α-Al2O3 in R-3c, C on Al's site next to N on O's site, charge 0, C1 symmetry, local vibrational mode: the 2nd highest of 3; DFT-r2SCAN; fraction of the mode's kinetic energy localized on the defect's C atom 0.73; fractional contribution to the mode's kinetic energy from the larger contributor of 2 oxygen atoms 1.36 Å from the defect's carbon 0.08; fractional contribution to the mode's kinetic energy from the smaller contributor of 2 oxygen atoms 1.36 Å from the defect's carbon 0.07; fraction of the mode's kinetic energy localized on the defect's N atom 0.04; angle of the mode eigenvector to the crystallographic c axis at the defect's carbon atom 90 degrees
gas-phase negative ion formation via e⁻ + (SiF3)2O → SiF3OSiF2⁻ + F, parent molecule: hexafluorodisiloxane; CCSD(T)//ωB97X-D3(BJ) (remark: not checked against measurements); thermochemical threshold at 0 K 4.38 eV